DFT results

Within r2SCAN, As on a Si site at the metastable structure of the coincident-site interface of TiSi₂(001) in the C54 structure with wurtzite AlN(0001̄) (N termination) (one solute atom per 0.79 nm², matched at 4:9 surface cells, rotated by 0.1°, AlN strained by 2.5% and 1.9%, with a the shortest axis and c the longest) (remark: this method missed its lab check; an idealized interface, with no sites tried inside the AlN; the clean interface may be only metastable; a lower, rearranged form isn't counted; may depend strongly on the coverage; the conductor would break within itself first; the fracture surfaces are metastable) is found to have a Rice-Wang change in the work of separation per solute atom (negative if embrittling) (solute on the TiSi2 fracture surface) of -0.69 eV and a change in the work of separation per area (solute on the TiSi2 fracture surface) of -0.14 J/m².
N replacing O, plus added H, near the interface of an amorphous Al₂O₃ layer on amorphous InGa₃Zn₂O₈ (0.2 Å from interface 1 on the amorphous InGa₃Zn₂O₈ side) was studied in r2SCAN (remark: one site in one model; a metastable level in HSE06; the glass itself may hold the carrier; the passivant doesn't stay bonded at the defect; a nearby site is lower; a lower state of another sort isn't counted; includes a wider rearrangement of the stack; an unsure charge correction; its depth differs with its charge; the same calculation in HSE06 missed its lab check), where its transition level above valence band of amorphous InGa3Zn2O8 (+4/+3) equals 1.03 eV.
CH₃CHO adsorbed on the Ni(111) surface was studied in optB88-vdW//rev-vdW-DF2 (remark: the same calculation in rev-vdW-DF2 missed its lab check), where its adsorption energy (negative if bound) equals -0.90 eV and its formation energy (against CH4(g), H2O(g) and H2(g)) equals 1.59 eV.
the second transition state in the aqueous cleavage of the Ga-O bond of Ga(OH)2(H2O)-OSn(OH)3 (a cluster model of an oxide of In, Ga, Zn or Sn, such as IGZO or ITO) by H2O2 (keeping its O-O bond) (3 further explicit waters, etchant at 1 mol/L, a path on which the metal first binds the new group; at this point: Ga-O breaks) was studied in ωB97M-V/SMD//B3LYP-D4, where its Ga-O Wiberg bond order (bond to the leaving group) equals 0.18.